Calculated properties

Calculations on the gas-phase reaction MoOF4 + Si(NH2)3 → MoF4 + Si(O)(NH2)3 (second reactant: a molecular model of a K centre, which is a threefold Si with an unpaired electron; surface modeled: silicon nitride) with ωB97X-D3(BJ) yield a Hirshfeld stockholder charge on the first product's molybdenum atom of 1.01 e, a newly formed Si–O bond distance in product 2 of 1.67 Å, a MBO(Si–O) for the new bond in the second product of 1.16 and a net charge on Si in the second product from Hirshfeld population analysis of 0.47 e. With ωB97X-D3(BJ), we obtain for the gas-phase abstraction MoO2Br2 + H → MoO2Br + HBr a Hirshfeld stockholder charge on the first product's molybdenum atom of 0.83 e, a newly formed H–Br bond distance in product 2 of 1.42 Å and a MBO(H–Br) for the new bond in the second product of 0.99. Calculations on the gas-phase abstraction MoH2Cp2 + NH2 → MoHCp2 + NH3 with ωB97X-D3(BJ) yield a Hirshfeld stockholder charge on the first product's molybdenum atom of 0.36 e, a newly formed N–H bond distance in product 2 of 1.01 Å, a MBO(N–H) for the new bond in the second product of 1.00 and a net charge on N in the second product from Hirshfeld population analysis of -0.33 e. Calculations on the gas-phase abstraction MoH2Cp2 + CH3 → MoHCp2 + CH4 with ωB97X-D3(BJ) yield a Hirshfeld stockholder charge on the first product's molybdenum atom of 0.36 e, a newly formed C–H bond distance in product 2 of 1.10 Å, a MBO(C–H) for the new bond in the second product of 1.00 and a net charge on C in the second product from Hirshfeld population analysis of -0.17 e. Calculations on the gas-phase abstraction MoOF4 + SiCl3 → MoOF3 + SiCl3F with ωB97X-D3(BJ) yield a Hirshfeld stockholder charge on the first product's molybdenum atom of 1.05 e, a newly formed Si–F bond distance in product 2 of 1.58 Å, a MBO(Si–F) for the new bond in the second product of 1.18 and a net charge on Si in the second product from Hirshfeld population analysis of 0.42 e.